Formula  Space group  Case  Method  Volume [Å³/atom]
MoN2  P63/mmc  at 5 gigapascals  PET-OMat-S+D3(BJ) (machine-learned potential)  9